{"formula": "C49 titanium disilicide", "sg": "Cmcm, orthorhombic", "xc": "the RPA on formation and cohesion (on r²SCAN's orbitals)", "RPA cohesive energy [eV per atom]": 4.97}
{"formula": "NiO", "sg": "Fm-3m", "xc": "the RPA on formation and cohesion (on r²SCAN's orbitals)", "RPA cohesive energy [eV per atom]": 4.48, "lab value": "cohesive energy = 219 kcal/mol"}